DFT results

We ran r2SCAN+U on MgGe4V2O12 (P1, No. 1) and found that its theoretical direct gap Eg^dir is 1.75 eV.
When BiMg2O4 (Fd-3m, No. 227) is calculated with HSE06 (remark: without spin-orbit coupling), the HSE06 conduction-band complexity factor is 1.1, the HSE06 electron effective mass along the lightest direction is 0.67 m₀, the HSE06 electron effective mass along the heaviest direction is 0.67 m₀, the min[E_CB2(k) − E_CB1(k)] for k near the CBM (HSE06) is 0.19 eV, the assured electron complexity factor (HSE06) is 1.1 and the assured electron density-of-states effective mass (HSE06) is 0.71 m₀.
We ran HSE06 on TiSn(BO3)2 (R-3) and found that its theoretical bandgap is 3.2 eV.
When ZnMnSiO4 (R-3, No. 148) is calculated with r2SCAN+U, the maximum local moment m_max is 4.05 μB, the μ0M is 0.00 T and the magnetic energy difference ΔE = E_other − EFM (lowest-energy other order) is -39 meV per magnetic atom.
We ran r2SCAN+rVV10 on K2SrAu4 (R-3m, No. 166) and found that its Wulff shape elongation is 1, its particle flatness (Wulff model) is 4.59, its Wulff area fraction of the main facet family is 68 %, its ⟨γ⟩_Wulff is 0.25 J/m2, its nanoparticle formation energy (size 5 nm) is -0.346 eV per atom and its equilibrium crystal shape (ECS) sphericity Ψ is 0.66.
When the (10-10) surface of NaBa3O (P63/mmc) (slab: large) is calculated with BEEF-vdW, on RPBE's structures, the E_ads(H) from BEEF-vdW is -0.65 eV.
We ran r²SCAN on the (31-1) surface of Ag7SeS3 (Cm) and found that its surface formation energy is 0.3 J/m2.
We ran r²SCAN on Mg5Au2 (P6_3/mmc, No. 194) and found that its bulk modulus K is 64 GPa.
When V3Cr4 (R3m) is calculated with r²SCAN, the Wulff shape elongation is 1.02, the particle flatness (Wulff model) is 1, the Wulff area fraction of the main facet family is 36 %, the ⟨γ⟩_Wulff is 2.711 J/m2, the nanoparticle formation energy (size 5 nm) is 0.303 eV per atom and the equilibrium crystal shape (ECS) sphericity Ψ is 0.96.
When a Na15Ge4(100) slab (I-43d, No. 220) is calculated with r²SCAN, the surface formation energy is 0.4 J/m2.
When an Y5Au2Si2(201) slab (Cmce, No. 64) is calculated with r²SCAN, the work function is 3.4 eV.
When the (11-20) surface of wurtzite ZnSe (P63mc) is calculated with the study of adsorption in HSE06 (starting from r2SCAN's structures), the CO adsorption energy (HSE06) is -0.19 eV.